## monoclinic MgGa5(010) in C2/m, #12, 8.0 Å thick
HSE results
work function: 4.22 eV

## Y8Zn2In in C2/m, (010) surface, 7.7 Å film
HSE results
work function: 3.18 eV

## NbInS2, (11-20)-oriented film, approximately 8 Å thick, with Ta on the outermost Nb sites
r²SCAN results
work function: 4.13 eV

## Hf6CuZn5 in Immm, (001) surface, 13.8 Å film
HSE03 results
work function: 4.39 eV

## orthorhombic Pd5Sn(110) in Cmme, #67, 4.5 Å thick
BEEF-vdW results
work function: 5.19 eV

## orthorhombic GeSeTe in Pmm2, #25, freestanding sheet, number of layers: 3
r2SCAN+rVV10 results
remark: doubtful
work function: 4.62 eV

## La3Bi2Se, (10-10)-oriented film, roughly 12 angstroms thick, using the ordered phase's crystallographic axes, outermost bismuth atoms replaced by molybdenum
optPBE-vdW results
work function: 3.29 eV

## hexagonal WSTe in P63mc, #186, freestanding sheet, number of layers: 2
optB88-vdW results
remark: doubtful
work function: 3.19 eV

## tetragonal Ir8Co(100) in I4/mmm, #139, 12.1 Å thick
GGA-PBEsol results
work function: 5.01 eV

## monoclinic Nb4Ru5Ni(110) in C2/m, #12, 8.0 Å thick
DFT-LDA results
work function: 4.03 eV

## hexagonal Ta4C2SbAs(11-20) in P-6m2, #187, 5.0 Å thick
r2SCAN+SOC results
work function: 4.33 eV

## TaNb2W3 in P4/mmm, (110) surface, 9.1 Å film
GGA-PBEsol results
work function: 4.72 eV

## Au5Zn2 in C2/c, (110) surface, 9.1 Å film
v2-sregTM results
work function: 4.78 eV

## Rb2WF4Cl2 in C2/m, (010) surface, 12.3 Å film
GGA-PBEsol results
work function: 2.75 eV

## orthorhombic Mg3PdAu(001) in Cmcm, #63, 9.4 Å thick
TM results
work function: 4.13 eV

## trigonal NiTeS in P3m1, #156, freestanding sheet, 1L
rVV10 results
remark: doubtful
work function: 4.53 eV

## tetragonal HfTiTaPd(110) in P4mm, #99, 9.1 Å thick
r²SCAN results
work function: 4.15 eV

## tetragonal SrNi2Ge2(101) in I4/mmm, #139, 7.6 Å thick
HSE results
work function: 4.17 eV

## tetragonal TiNbAu(100) in P4/nmm, #129, 8.3 Å thick
r2SCAN+SOC results
work function: 3.78 eV

## rhombohedral Fe7Pt6(10-11) in R-3m, #166, 4.1 Å thick
GGA-PBEsol results
work function: 4.98 eV

## L12 TaRh3(111), 6.7 Å thick
GGA-PBEsol results
work function: 5.13 eV

## Cu2Sb2S5 in C2/m, sheet, 1 layer
mBEEF results
work function: 6.19 eV

## Zn4Ga5Al2 in C2/m, (001) surface, 12.1 Å film
N12 results
work function: 4.03 eV

## monoclinic CuGeSiP3(010) in Cm, #8, 5.6 Å thick
DFT-LDA results
work function: 5.39 eV